Q: What does DFT (r2SCAN) give for F_i in Al3Ni2 (P-3m1, trigonal) (p(F2) = 1 bar, compound formation neglected) (remark: not checked against measurements; beyond the dilute limit, so only a formal value)?
A: The base-10 logarithm of the solid solubility of fluorine at 100 °C in atoms per matrix atom is 30.9, the base-10 logarithm of the solid solubility of fluorine at 400 °C in atoms per matrix atom is 15.4 and the base-10 logarithm of the solid solubility of fluorine at 800 °C in atoms per matrix atom is 8.3.